Relaxed structures from a DFT study of Cu on In's site near the interface of amorphous HfO2 on amorphous In3GaZn2O8

They can include metastable forms and reference structures, such as a clean host or a free molecule. Learned potentials proposed many of the starting structures, and made any amorphous part.

A periodic cell (CuGa10Hf40In29O160Zn20, charge +2), relaxed in HSE06:
260
Lattice="11 0 0 0 11 0 0 0 26.6804" pbc="T T T"
O 2.614 0.496 0.039
O 5.173 3.362 0.053
In 1.594 9.444 0.245
O 4.382 5.933 0.34
O 5.232 0.022 0.589
Ga 0.887 4.142 0.668
O 3.338 8.385 0.696
O 8.238 1.755 0.806
O 10.489 5.362 0.889
O 0.32 7.868 1.146
Zn 4.84 1.823 1.169
Cu 9.827 2.455 1.27
O 7.065 5.235 1.385
Zn 6.811 7.25 1.402
O 7.812 10.021 1.436
O 8.768 7.314 1.559
In 9.669 9.244 1.792
O 1.952 5.14 1.905
In 4.681 9.532 1.946
O 0.516 2.799 1.986
O 0.512 10.342 2.023
In 1.755 1.025 2.062
Zn 5.747 4.079 2.131
In 3.62 6.603 2.105
Zn 7.061 0.467 2.407
In 8.869 5.265 2.379
Ga 0.712 6.485 2.381
O 3.409 2.202 2.509
O 6.202 2.266 2.692
O 5.362 7.671 2.74
O 9.162 3.136 2.901
O 2.992 10.46 2.934
Zn 3.029 3.918 3.314
O 2.063 7.395 3.269
O 4.613 5.081 3.352
O 5.62 10.623 3.544
O 10.488 5.949 3.636
In 1.473 9.273 3.735
Zn 4.165 0.885 3.863
O 10.175 9.109 3.914
Zn 7.622 2.455 4.017
In 0.003 3.466 4.124
O 8.04 0.486 4.304
O 0.571 1.314 4.321
O 7.918 5.582 4.284
In 5.744 6.528 4.64
In 9.945 0.064 4.731
In 9.193 7.357 4.721
O 1.868 4.043 4.804
O 7.23 8.053 4.91
In 6.601 9.932 5.254
O 3.451 1.3 5.543
O 9.817 3.743 5.73
O 3.829 6.909 5.665
O 7.145 2.963 5.806
O 1.826 9.282 5.759
Ga 8.076 4.612 5.922
In 1.535 1.156 6.292
In 2.595 5.306 6.29
O 6.281 5.419 6.329
O 4.754 9.695 6.358
Ga 3.352 8.468 6.52
O 10.697 0.012 6.612
O 9.904 7.924 6.564
Zn 5.453 3.573 6.897
Ga 4.224 0.366 6.964
Zn 0.368 9.111 7.064
O 7.493 10.455 7.065
In 7.514 1.489 7.318
O 5.454 1.6 7.463
O 3.81 4.281 7.542
O 8.761 5.312 7.52
O 0.989 5.553 7.507
In 10.588 4.002 7.743
O 2.689 0.248 7.929
O 0.868 2.273 7.945
Ga 9.144 7.048 7.956
O 9.147 2.352 8.139
Zn 6.363 6.029 8.153
O 2.769 8.111 8.232
In 10.347 0.599 8.623
O 7.505 7.576 8.676
O 6.336 4.067 8.811
O 0.465 9.761 8.916
Zn 1.462 6.725 9.027
In 7.024 9.642 9.005
O 10.392 7.038 9.306
Zn 2.115 1.947 9.41
Zn 5.371 1.318 9.51
O 5.053 10.38 9.504
O 7.279 1.291 9.618
In 4.309 4.472 9.584
In 2.595 9.769 9.555
O 9.002 10.068 9.685
In 8.039 3.457 9.79
O 10.062 4.268 9.84
O 5.272 6.414 9.825
O 3.959 2.472 9.922
O 2.652 5.652 10.264
Ga 10.478 8.809 10.287
O 10.409 1.193 10.567
O 1.314 8.024 10.736
O 2.307 0.445 10.755
Ga 9.809 5.933 10.817
In 6.988 7.065 10.988
O 6.661 9.082 11.112
In 8.476 0.589 11.21
O 1.631 2.959 11.214
O 8.009 5.286 11.174
In 3.769 7.168 11.155
O 9.143 7.683 11.331
O 3.594 9.148 11.48
Ga 5.182 10.114 11.516
In 10.597 3.025 11.631
O 8.481 2.704 11.753
Zn 0.757 0.378 11.88
In 3.553 1.921 11.954
O 4.043 4.074 12.112
In 2.026 4.781 12.124
O 10.784 9.685 12.09
O 5.435 0.883 12.152
O 10.869 5.243 12.197
O 5.409 6.756 12.545
In 1.292 8.303 12.807
Zn 8.04 4.21 12.917
O 8.03 10.71 12.988
In 9.102 8.815 13.098
O 10.822 1.516 13.179
O 2.61 6.6 13.165
Ga 4.972 5.105 13.276
O 2.618 0.994 13.57
O 5.202 9.866 13.639
O 6.386 4.098 13.797
O 10.674 7.49 13.875
O 1.232 3.934 13.961
Zn 5.87 8.061 13.984
O 7.725 7.748 14.106
Hf 6.371 0.415 14.199
Zn 3.38 10.357 14.334
O 9.195 4.582 14.419
Hf 10.965 5.579 14.389
Zn 9.808 0.737 14.731
Hf 1.2 2.034 14.692
O 2.231 8.763 14.655
O 4.324 5.306 15.012
O 5.214 1.924 15.078
O 8.084 0.436 15.373
Hf 3.142 6.997 15.352
O 0.513 10.955 15.399
Zn 8.289 6.718 15.575
O 10.463 2.443 15.676
O 4.895 7.989 15.671
Hf 5.827 3.899 15.768
O 1.49 5.914 15.819
O 2.491 2.37 16.221
O 5.877 10.758 16.171
O 10.006 5.947 16.259
O 3.141 10.701 16.293
O 7.483 2.797 16.373
Hf 9.254 3.855 16.438
O 6.963 5.439 16.396
Hf 1.386 9.73 16.672
Hf 4.346 1.21 16.825
O 7.641 7.933 17.068
Hf 5.819 8.933 17.203
Hf 7.785 0.914 17.302
O 4.672 3.405 17.345
O 2.502 7.817 17.268
O 10.816 8.287 17.374
O 0.158 4.122 17.591
Hf 0.663 6.417 17.641
O 9.473 10.682 17.646
Hf 2.031 3.316 17.895
O 9.261 2.082 18.209
O 8.65 4.65 18.219
O 5.929 1.263 18.301
Hf 9.054 8.807 18.322
Hf 7.092 6.011 18.36
O 5.322 7.373 18.433
O 4.512 9.878 18.545
O 7.23 10.031 18.527
O 1.306 10.67 18.474
O 3.368 1.892 18.674
O 2.208 5.17 18.721
O 0.908 2.14 19.111
Hf 10.496 0.562 19.2
Hf 5.226 2.987 19.42
Hf 10.082 3.67 19.41
O 6.02 4.786 19.375
Hf 3.652 8.13 19.401
O 10.719 5.876 19.507
O 8.376 7.185 19.491
O 1.54 7.708 19.758
O 10.045 9.479 19.967
Hf 5.903 10.711 20.022
Hf 2.491 0.68 20.079
O 6.832 2.382 20.441
Hf 1.56 5.756 20.636
O 4.506 1.035 20.725
O 9.835 1.934 20.656
O 8.739 4.51 20.71
O 3.653 6.548 20.685
O 2.732 9.72 20.758
O 5.089 9.031 20.922
O 0.636 0.184 20.989
O 0.484 3.986 21.049
Hf 9.346 6.337 21.115
O 4.326 3.677 21.176
Hf 0.727 9.065 21.158
O 7.317 10.639 21.406
O 2.292 1.908 21.735
Hf 7.47 3.487 21.876
O 0.154 6.948 21.891
Hf 0.282 2.128 22.075
O 8.029 7.556 22.088
Hf 4.395 5.469 22.255
O 6.424 5.194 22.403
Hf 4.139 2.122 22.64
O 2.288 5.577 22.55
Hf 3.913 9.159 22.589
Hf 8.174 9.463 22.635
O 10.2 9.317 22.713
O 1.963 8.568 22.844
O 4.317 0.031 23.148
O 8.951 2.596 23.112
O 8.921 5.349 23.07
O 6.221 2.327 23.164
O 4.757 7.384 23.299
O 0.493 0.672 23.687
O 4.102 4.01 23.712
Hf 7.288 6.539 23.779
Hf 1.364 6.836 23.804
O 0.422 3.19 23.872
O 8.634 10.827 24.223
O 7.221 8.603 24.265
Hf 7.622 1.679 24.435
O 3.186 1.737 24.533
Hf 9.743 4.171 24.486
Hf 10.535 10.096 24.588
O 10.986 5.806 24.92
O 3.754 9.266 24.881
O 6.223 0.262 25.014
O 5.775 5.835 25.025
O 2.857 6.321 25.057
O 0.572 8.348 25.21
Hf 4.213 0.14 25.305
Hf 1.225 1.756 25.272
O 8 3.458 25.308
O 8.438 6.179 25.465
Hf 3.85 4.449 25.641
Hf 4.51 7.464 25.576
O 0.291 0.088 26.133
O 9.285 9.027 26.097
Hf 7.359 9.864 26.065
O 2.161 3.533 26.208
Zn 6.845 4.665 26.237
O 10.62 2.851 26.289
Hf 10.045 7.057 26.298
O 8.359 0.978 26.371
O 6.053 8.407 26.675

A periodic cell (CuGa10Hf40In29O160Zn20, charge +1, net moment 1 μB), relaxed in HSE06:
260
Lattice="11 0 0 0 11 0 0 0 26.6804" pbc="T T T"
O 6.021 8.389 0.013
In 1.601 9.421 0.231
O 4.361 5.859 0.343
O 5.242 0.058 0.574
Ga 0.864 4.088 0.698
O 3.351 8.357 0.695
O 8.116 1.588 0.908
O 10.512 5.37 0.914
O 0.325 7.869 1.143
Zn 4.981 1.906 1.164
Cu 9.765 2.393 1.263
O 7.029 5.214 1.426
Zn 6.827 7.262 1.412
O 8.779 7.287 1.55
O 7.765 9.891 1.467
In 9.678 9.243 1.774
O 1.946 5.128 1.92
In 4.715 9.539 1.912
In 1.806 1.023 1.977
O 0.552 2.736 2.001
O 0.535 10.335 2.007
In 3.624 6.593 2.099
Zn 7.124 0.468 2.37
O 3.452 2.222 2.442
In 8.879 5.263 2.383
Ga 0.711 6.482 2.381
Zn 5.861 4.146 2.458
O 6.159 2.303 2.81
O 5.362 7.669 2.75
O 3.023 10.478 2.908
O 9.149 3.207 2.957
Zn 2.986 3.902 3.272
O 2.069 7.4 3.265
O 4.561 5.115 3.452
O 5.653 10.645 3.508
O 10.481 5.994 3.649
In 1.503 9.292 3.708
Zn 4.214 0.942 3.807
O 10.181 9.116 3.902
Zn 7.683 2.451 4.041
In 10.99 3.427 4.105
O 8.057 0.491 4.313
O 7.894 5.609 4.287
O 0.555 1.306 4.365
In 9.956 0.041 4.747
In 5.733 6.585 4.675
In 9.197 7.376 4.712
O 1.857 4.017 4.802
O 7.238 8.08 4.943
In 6.606 9.966 5.23
O 3.459 1.306 5.498
O 9.835 3.784 5.743
O 3.822 6.928 5.69
O 1.824 9.299 5.747
O 7.159 2.984 5.822
Ga 8.089 4.636 5.916
In 1.541 1.18 6.281
In 2.592 5.302 6.257
O 6.281 5.439 6.338
O 4.759 9.709 6.344
Ga 3.345 8.493 6.519
O 10.695 0.013 6.636
O 9.907 7.942 6.565
Ga 4.228 0.388 6.918
Zn 5.461 3.593 6.879
Zn 0.376 9.125 7.066
O 7.484 10.472 7.064
In 7.52 1.503 7.318
O 5.454 1.613 7.453
O 3.807 4.28 7.524
O 8.75 5.332 7.534
O 1.008 5.566 7.507
In 10.595 4.022 7.737
O 2.704 0.273 7.909
O 0.871 2.286 7.946
Ga 9.144 7.069 7.954
O 9.148 2.366 8.152
Zn 6.38 6.04 8.156
O 2.776 8.136 8.237
In 10.358 0.612 8.626
O 7.508 7.596 8.685
O 6.336 4.074 8.814
O 0.485 9.774 8.928
Zn 1.472 6.74 9.02
In 7.026 9.665 9.002
O 10.396 7.053 9.302
Zn 2.119 1.968 9.405
Zn 5.361 1.326 9.487
In 2.621 9.798 9.543
O 5.042 10.389 9.514
O 7.271 1.281 9.613
In 4.309 4.486 9.56
O 9.011 10.075 9.685
In 8.045 3.471 9.782
O 10.07 4.282 9.839
O 5.275 6.427 9.822
O 3.963 2.49 9.923
O 2.659 5.657 10.26
Ga 10.492 8.819 10.287
O 10.412 1.202 10.571
O 2.315 0.463 10.749
O 1.315 8.012 10.744
Ga 9.815 5.946 10.812
In 6.993 7.081 10.982
O 6.662 9.097 11.111
In 8.477 0.597 11.205
O 1.63 2.97 11.212
O 8.013 5.301 11.17
In 3.768 7.179 11.151
O 9.149 7.694 11.331
O 3.591 9.158 11.484
Ga 5.181 10.126 11.519
In 10.597 3.036 11.632
O 8.478 2.715 11.743
Zn 0.766 0.389 11.881
In 3.559 1.934 11.955
O 4.037 4.078 12.125
In 2.026 4.79 12.122
O 10.794 9.694 12.091
O 5.436 0.892 12.16
O 10.872 5.253 12.195
O 5.411 6.764 12.541
In 1.296 8.308 12.808
Zn 8.037 4.221 12.911
O 8.036 10.72 12.985
In 9.108 8.826 13.098
O 10.819 1.525 13.176
O 2.615 6.603 13.166
Ga 4.971 5.115 13.279
O 2.611 0.998 13.562
O 5.203 9.872 13.64
O 6.385 4.103 13.792
O 10.675 7.498 13.876
O 1.228 3.938 13.96
Zn 5.871 8.067 13.982
O 7.728 7.756 14.101
Hf 6.37 0.421 14.204
Zn 3.38 10.367 14.335
O 9.198 4.581 14.411
Hf 10.964 5.584 14.389
Zn 9.806 0.737 14.727
Hf 1.197 2.038 14.694
O 2.236 8.768 14.651
O 4.325 5.312 15.016
O 5.21 1.925 15.073
O 8.084 0.427 15.372
Hf 3.141 7.002 15.355
O 0.511 10.954 15.39
Zn 8.286 6.723 15.573
O 10.458 2.44 15.673
O 4.896 7.994 15.666
Hf 5.828 3.898 15.768
O 1.486 5.921 15.816
O 2.486 2.379 16.222
O 5.876 10.765 16.172
O 10.001 5.947 16.255
O 3.137 10.711 16.289
O 7.484 2.792 16.361
Hf 9.251 3.857 16.434
O 6.965 5.439 16.387
Hf 1.384 9.73 16.67
Hf 4.351 1.214 16.835
O 7.639 7.93 17.066
Hf 5.816 8.934 17.206
Hf 7.785 0.909 17.304
O 4.68 3.392 17.339
O 2.5 7.825 17.261
O 10.811 8.286 17.37
O 0.151 4.118 17.587
Hf 0.658 6.415 17.647
O 9.47 10.678 17.645
Hf 2.026 3.313 17.903
O 9.253 2.079 18.208
O 8.642 4.648 18.211
O 5.942 1.263 18.31
Hf 9.052 8.802 18.327
Hf 7.091 6.015 18.357
O 5.319 7.38 18.428
O 4.508 9.883 18.539
O 7.228 10.024 18.522
O 1.304 10.668 18.463
O 3.37 1.887 18.672
O 2.2 5.174 18.706
O 0.903 2.13 19.105
Hf 10.493 0.558 19.202
O 5.996 4.8 19.347
Hf 5.239 2.989 19.436
Hf 10.07 3.668 19.412
Hf 3.642 8.131 19.405
O 10.705 5.873 19.499
O 8.369 7.183 19.497
O 1.527 7.705 19.745
O 10.042 9.481 19.961
Hf 5.899 10.695 20.029
Hf 2.498 0.67 20.076
O 6.835 2.415 20.475
Hf 1.549 5.755 20.634
O 4.514 1.028 20.719
O 9.831 1.93 20.658
O 8.723 4.497 20.703
O 3.644 6.543 20.666
O 2.725 9.709 20.747
O 5.077 9.019 20.917
O 0.638 0.174 20.979
O 0.485 3.984 21.023
Hf 9.333 6.319 21.131
O 4.304 3.675 21.157
Hf 0.717 9.058 21.163
O 7.317 10.608 21.399
O 2.295 1.902 21.714
Hf 7.498 3.479 21.942
O 0.142 6.944 21.881
Hf 0.293 2.116 22.066
O 8.033 7.535 22.105
Hf 4.393 5.469 22.243
O 6.416 5.175 22.413
O 2.28 5.59 22.538
Hf 4.14 2.125 22.641
Hf 3.903 9.145 22.6
O 10.195 9.314 22.718
Hf 8.169 9.447 22.655
O 1.957 8.563 22.834
O 4.268 0.03 23.127
O 8.901 5.298 23.075
O 6.212 2.322 23.192
O 8.947 2.557 23.171
O 4.745 7.362 23.289
O 0.494 0.669 23.669
O 4.071 4.017 23.677
O 0.449 3.201 23.818
Hf 7.298 6.507 23.808
Hf 1.363 6.834 23.811
O 8.627 10.816 24.22
O 7.227 8.57 24.279
O 3.177 1.749 24.526
Hf 7.595 1.654 24.506
Hf 9.765 4.127 24.534
Hf 10.528 10.115 24.604
O 6.196 0.186 24.947
O 10.976 5.815 24.907
O 3.777 9.246 24.868
O 5.782 5.823 25.04
O 2.846 6.315 25.051
O 0.592 8.372 25.212
Hf 4.204 0.14 25.291
Hf 1.193 1.789 25.254
O 8.011 3.434 25.362
O 8.445 6.159 25.483
Hf 3.846 4.394 25.626
Hf 4.505 7.43 25.581
O 0.229 0.156 26.132
O 9.291 9.012 26.098
Hf 7.351 9.85 26.072
O 10.632 2.945 26.222
O 2.177 3.496 26.251
Zn 6.783 4.584 26.29
Hf 10.043 7.043 26.306
O 8.268 0.842 26.393
O 5.22 3.228 26.488
O 2.589 0.409 26.674

A periodic cell (CuGa10Hf40In29O160Zn20, charge +1, net moment 1 μB), relaxed in HSE06:
260
Lattice="11 0 0 0 11 0 0 0 26.6804" pbc="T T T"
O 5.203 3.393 0.028
O 6.074 8.448 0
Cu 9.608 1.769 0.317
O 4.401 5.92 0.346
In 1.671 9.377 0.341
O 4.997 0.121 0.524
O 3.442 8.395 0.718
Ga 0.841 4.112 0.77
O 10.496 5.448 0.939
Zn 4.648 1.899 1.137
O 0.327 7.901 1.169
O 7.069 5.302 1.364
Zn 6.83 7.323 1.438
O 7.696 10.024 1.502
O 8.778 7.365 1.596
Zn 7.21 0.888 1.716
In 9.61 9.317 1.775
O 1.979 5.221 1.877
O 0.458 10.387 1.903
Zn 5.679 4.169 2.011
In 4.784 9.613 1.964
In 3.619 6.655 2.101
O 9.017 1.92 2.183
O 0.604 2.954 2.2
In 8.863 5.259 2.341
In 1.522 1.115 2.367
Ga 0.695 6.495 2.379
O 3.327 2.183 2.53
O 6.162 2.326 2.505
O 5.361 7.705 2.76
O 2.904 10.472 2.878
O 8.935 3.106 3.021
Zn 2.956 3.956 3.26
O 4.59 5.096 3.328
O 2.034 7.428 3.277
O 10.479 5.932 3.649
O 5.613 10.713 3.561
In 1.426 9.286 3.745
Zn 4.104 0.857 3.852
O 10.14 9.185 3.904
Zn 7.272 2.338 4.045
In 10.979 3.539 4.128
O 0.527 1.259 4.349
O 7.918 5.591 4.257
In 5.719 6.533 4.631
In 9.84 0.112 4.737
In 9.165 7.372 4.687
O 1.871 4.045 4.823
O 7.922 0.648 4.886
O 7.216 8.067 4.869
In 6.533 9.917 5.252
O 3.378 1.28 5.535
O 9.783 3.709 5.727
O 3.79 6.898 5.665
O 7.028 3.055 5.8
O 1.78 9.294 5.774
Ga 8.05 4.63 5.893
In 1.485 1.095 6.332
In 2.593 5.277 6.308
O 6.28 5.494 6.339
O 4.684 9.684 6.336
O 9.875 7.893 6.55
Ga 3.304 8.451 6.518
O 10.633 10.992 6.621
Ga 4.2 0.366 6.937
Zn 5.462 3.572 6.95
In 7.557 1.378 7.054
Zn 0.309 9.1 7.063
O 7.385 10.32 7.153
O 5.494 1.541 7.423
O 8.753 5.289 7.501
O 0.981 5.507 7.527
O 3.813 4.267 7.57
In 10.55 3.968 7.734
O 2.688 0.252 7.949
O 0.819 2.238 7.964
Ga 9.118 7.022 7.953
O 9.061 2.284 8.086
Zn 6.334 6.036 8.17
O 2.752 8.094 8.24
In 10.274 0.561 8.636
O 7.504 7.541 8.733
O 6.312 4.069 8.836
O 0.449 9.745 8.914
Zn 1.447 6.702 9.028
In 6.995 9.629 9.066
O 10.374 7.004 9.302
Zn 5.379 1.286 9.448
Zn 2.102 1.921 9.405
In 4.301 4.45 9.616
In 2.592 9.755 9.559
O 4.985 10.355 9.572
O 7.264 1.23 9.681
O 8.998 10.026 9.732
In 8.001 3.356 9.767
O 10.016 4.213 9.823
O 5.253 6.41 9.842
O 3.962 2.435 9.911
O 2.644 5.642 10.276
Ga 10.471 8.779 10.29
O 10.387 1.176 10.571
O 1.299 8.005 10.729
O 2.293 0.424 10.766
Ga 9.783 5.891 10.802
In 6.99 7.041 10.992
O 6.628 9.056 11.147
In 8.462 0.561 11.247
O 1.626 2.944 11.209
O 7.994 5.255 11.176
In 3.766 7.158 11.165
O 9.146 7.651 11.343
Ga 5.149 10.102 11.549
In 10.584 3.009 11.62
O 3.55 9.126 11.551
O 8.474 2.683 11.772
Zn 0.74 0.366 11.877
In 3.553 1.898 11.941
O 4.045 4.058 12.102
In 2.019 4.764 12.122
O 10.788 9.668 12.102
O 5.425 0.866 12.205
O 10.859 5.213 12.184
O 5.405 6.736 12.555
In 1.315 8.306 12.8
Zn 8.043 4.201 12.917
O 8.038 10.675 13.022
In 9.116 8.786 13.104
O 10.83 1.513 13.182
O 2.602 6.581 13.175
Ga 4.973 5.082 13.278
O 2.628 0.994 13.577
O 5.206 9.845 13.661
O 6.39 4.085 13.806
O 10.697 7.478 13.873
O 1.244 3.929 13.966
Zn 5.879 8.041 13.983
O 7.733 7.726 14.109
Hf 6.371 0.404 14.208
Zn 3.386 10.352 14.334
O 9.201 4.584 14.424
Hf 10.978 5.572 14.388
Zn 9.812 0.735 14.725
Hf 1.212 2.028 14.697
O 2.24 8.757 14.663
O 4.327 5.292 15.014
O 5.23 1.921 15.098
O 8.091 0.453 15.382
Hf 3.153 6.989 15.35
O 0.519 10.953 15.396
Zn 8.304 6.703 15.577
O 10.471 2.44 15.679
O 4.91 7.972 15.676
Hf 5.838 3.894 15.779
O 1.503 5.915 15.826
O 2.499 2.371 16.228
O 5.884 10.752 16.172
O 10.024 5.943 16.261
O 3.147 10.706 16.288
O 7.501 2.807 16.389
Hf 9.274 3.858 16.443
O 6.97 5.443 16.399
Hf 1.396 9.73 16.667
Hf 4.363 1.201 16.839
O 7.668 7.935 17.064
Hf 5.843 8.93 17.196
Hf 7.811 0.921 17.31
O 2.527 7.821 17.275
O 4.678 3.405 17.353
O 10.832 8.288 17.373
O 0.181 4.123 17.597
Hf 0.68 6.416 17.651
O 9.502 10.688 17.65
Hf 2.061 3.322 17.904
O 9.283 2.086 18.222
O 8.668 4.654 18.224
O 5.966 1.271 18.306
Hf 9.074 8.811 18.326
Hf 7.111 6.018 18.359
O 5.343 7.383 18.43
O 4.531 9.892 18.525
O 7.256 10.031 18.516
O 1.327 10.67 18.467
O 3.395 1.886 18.673
O 2.225 5.185 18.718
O 0.935 2.14 19.111
Hf 10.526 0.568 19.202
Hf 5.263 2.99 19.435
Hf 10.101 3.677 19.418
O 6.024 4.802 19.357
Hf 3.651 8.14 19.367
O 10.732 5.878 19.51
O 8.396 7.189 19.489
O 1.537 7.713 19.735
O 10.058 9.491 19.978
Hf 5.934 10.707 20.02
Hf 2.538 0.674 20.078
O 6.866 2.418 20.475
Hf 1.577 5.776 20.64
O 4.556 1.049 20.714
O 9.87 1.939 20.673
O 8.769 4.505 20.727
O 3.658 6.578 20.669
O 2.761 9.706 20.722
O 5.126 9.04 20.901
O 0.68 0.187 20.98
O 0.53 3.993 21.027
Hf 9.363 6.343 21.12
O 4.341 3.694 21.162
Hf 0.752 9.072 21.153
O 7.356 10.649 21.391
O 2.344 1.935 21.698
Hf 7.527 3.479 21.938
O 0.165 6.978 21.883
Hf 0.356 2.133 22.049
O 8.074 7.59 22.076
Hf 4.437 5.498 22.232
O 6.46 5.19 22.393
Hf 4.179 2.166 22.645
O 2.308 5.631 22.553
Hf 3.949 9.138 22.569
Hf 8.233 9.498 22.637
O 10.255 9.378 22.747
O 1.999 8.576 22.813
O 4.208 0.049 23.09
O 8.932 5.368 23.076
O 6.233 2.345 23.216
O 8.958 2.598 23.199
O 4.853 7.36 23.249
O 0.689 0.667 23.667
O 4.118 4.079 23.686
O 0.475 3.235 23.791
Hf 7.312 6.567 23.759
Hf 1.41 6.887 23.818
O 8.676 10.867 24.199
O 7.294 8.615 24.256
Hf 7.595 1.651 24.541
Hf 9.794 4.19 24.505
O 3.299 1.867 24.571
Hf 10.615 10.222 24.591
O 3.839 9.194 24.787
O 6.18 0.156 24.901
O 10.992 5.91 24.904
O 5.823 5.857 25.027
O 2.887 6.348 25.061
Hf 4.149 0.11 25.218
Hf 1.251 1.899 25.246
O 0.646 8.5 25.253
O 8.083 3.453 25.401
O 8.457 6.228 25.476
Hf 3.852 4.447 25.638
Hf 4.573 7.457 25.591
O 10.785 0.627 26.045
Hf 7.392 9.891 26.023
O 9.337 9.105 26.14
O 10.72 3.164 26.215
Zn 6.908 4.721 26.216
O 2.318 0.243 26.299
O 2.22 3.521 26.324
Hf 10.057 7.108 26.317
O 7.95 0.944 26.499
